Y2MnIr3P4 (P-4m2) by r²SCAN → yttrium 4d occupation number per atom 2.2, centre of gravity of the occupied Y 4d states with respect to the Fermi energy -3.20 eV, manganese 3d occupation number per atom 5.7, centre of gravity of the occupied Mn 3d states with respect to the Fermi energy -2.94 eV, iridium 5d occupation number per atom 7.9, centre of gravity of the occupied Ir 5d states with respect to the Fermi energy -3.84 eV